DFT results

## La3CuAl3Ge2 (No. 189)
r2SCAN meta-GGA results
principal component of the electric field gradient at the lanthanum site: 6.54 ×10²¹ V/m²
asymmetry parameter η of the La EFG tensor: 0.06
absolute value of the nuclear quadrupole coupling constant of lanthanum: 32.6 MHz
position of the highest-frequency peak in the lanthanum NQR spectrum: 6.97 MHz
principal component of the electric field gradient at the copper site: -0.78 ×10²¹ V/m²
asymmetry parameter η of the Cu EFG tensor: 0.00

## Gd3Pd2 (No. 14)
r2SCAN meta-GGA results
logarithmic derivative of the magnetic moment with respect to volume: 0.10
K: 71.3 GPa

## FeTi3Sn2(PO4)6 (P1)
r2SCAN+U results
elastic modulus c24: -2.8 GPa
elastic modulus c25: 1.0 GPa
elastic modulus c26: -0.5 GPa
elastic modulus c34: -0.2 GPa
elastic modulus c35: -0.8 GPa
elastic modulus c36: -0.5 GPa

## Co(OH)F (cobalt hydroxyfluoride) (No. 160)
r2SCAN+U+rVV10 results
energy above the hull (EAH): 12 meV per atom
calculated density: 3.88 g/cm3

## CaCoZn3 (Cmcm)
r2SCAN meta-GGA results
elastic modulus c11: 86.4 GPa
elastic modulus c12: 66.7 GPa
elastic modulus c13: 34.0 GPa
elastic modulus c22: 136 GPa
elastic modulus c23: 49.5 GPa
elastic modulus c33: 125 GPa

## CaYbI4 (No. 12)
r2SCAN+rVV10 results
hole mass along the b-axis: 27 m_e

## NiRu3As4 (No. 6)
r2SCAN meta-GGA results
Drude plasma frequency: 2.82 eV
√⟨v_F²⟩: 3.88 ×10⁵ m/s
λ × ρ_0: 25.9 ×10⁻¹⁶ Ω m²
smallest principal plasma frequency: 2.11 eV
maximum Drude plasma frequency: 3.59 eV
resistivity scaling figure of merit ρλ for the best axis: 14.8 ×10⁻¹⁶ Ω m²

## K3Bi2InS6 (C2/m)
r2SCAN+rVV10 results
mean atoms-in-molecules (AIM) charge on K: 0.80 e
mean atoms-in-molecules (AIM) charge on Bi: 1.38 e
mean atoms-in-molecules (AIM) charge on In: 1.45 e
mean atoms-in-molecules (AIM) charge on S: -1.10 e

## BaVTe3 (No. 36)
r2SCAN+rVV10 results
mean atoms-in-molecules (AIM) charge on Ba: 1.46 e
mean atoms-in-molecules (AIM) charge on V: 1.15 e
mean atoms-in-molecules (AIM) charge on Te: -0.87 e

## Cs2PaPuS4 (No. 10)
HSE06 hybrid DFT results
calculated band gap: 0.00 eV

## KAg2SbBr8 (P-1)
r2SCAN+rVV10 results
mean atoms-in-molecules (AIM) charge on K: 0.87 e
mean atoms-in-molecules (AIM) charge on Ag: 0.58 e
mean atoms-in-molecules (AIM) charge on Sb: 1.55 e
mean atoms-in-molecules (AIM) charge on Br: -0.45 e

## FePO4 (iron(III) phosphate) (No. 2)
r2SCAN+U results
electron effective mass m_n* (density of states): 18 m_e
N_c at 300 K: 1.9e+21 per cm³
CB1–CB2 separation within the CBM spin channel: 0.00 eV
effective hole mass: 6.0 m_e
hole DOS effective mass: 9.3 m_e
N_v at 300 K: 7.1e+20 per cm³